DFT results

When a (100) film of BiAlO3 (about 8 Å thick (on the ordered crystal's own axes)) is calculated with HSEsol, the calculated smallest direct gap is 3.585 eV. When a trigonal MoRhCo2(11-20) slab (P3m1) (film 5.3 angstroms in thickness) is calculated with DFT-LDA, the density of states within about 0.2 eV of the Fermi level is 1.406 states/eV per atom, the spin polarisation near the Fermi level is -35.74 % and the largest spin moment on one atom is 1.880 μB. We ran DFT (PBEsol) on a neutral vacant platinum site in cubic CmPt2 (Fd-3m) (24 atoms per supercell) and found that its mean outward shift of the defect site's first shell of neighbours is -0.070 Å and its largest shift of a host atom is 0.074 Å. We ran DFT (PBEsol) on CdHg4Se3STe (C2221) and found that its energy of mixing from CdHg4Se4Te and CdHg4S4Te in the I-4m2 structure is 5.531 meV/atom.